Computed values

rhombohedral HfZrC2 (R-3m, No. 166) was studied in DFT (PBE), where its cell volume per atom equals 13 Å^3/atom.
a rhombohedral Ge2SiC(11-20) slab (R3m, No. 160) (3.5 Å thick film) was studied in DFT (PBE), where its calculated lowest direct bandgap equals 0.970 eV.
Within DFT (r2SCAN), a bismuth dopant on a germanium site (Bi_{Ge}) (next to 1 Ge and 3 Sn) in trigonal SnGeSi (P3m1, No. 156) (1 out of 8) is found to have a lattice parameter along the a axis of 4.209 Å, a unit cell dimension c of 10.38 Å, a mean distance between the dopant and its 4 nearest neighbours of 2.820 Å and a ΔV_atom/V_atom of 3.108 %.
The (110) surface of LaAu2Sn (Fm-3m) (7.7 Å film) was studied in DFT (PBE), where its mean NN distance equals 3.086 Å, its slab thickness between the outermost nuclei equals 5.221 Å and its min. internuclear distance equals 3.068 Å.
Within RPBE, tetragonal Ag2AlF5 (P4/mmm, No. 123) (remark: doubtful: the cell is unstable against strain in DFT) is found to have a bulk elastic modulus of 37 GPa.
Neutral zinc on the arsenic site (Zn_{As}) (next to 1 Cd and 6 Mg) in triclinic Mg4CdZnAs4 (P1, No. 1) (30-atom simulation cell, with respect to the elemental phases) was studied in PET-OMAD-S (machine-learned potential), where its ΔEf equals 2.4 eV.
A two-dimensional crystal of Al8Te4SeS3 was studied in optB86b-vdW (remark: doubtful), where its conduction band minimum below the vacuum level equals 3.9 eV.
an orthorhombic Ga3Al2Sb5(100) slab (Imm2, No. 44) (8.7 Å thick film) was studied in PET-OMAD-S (machine-learned potential), where its specific surface energy equals 0.6 J m-2.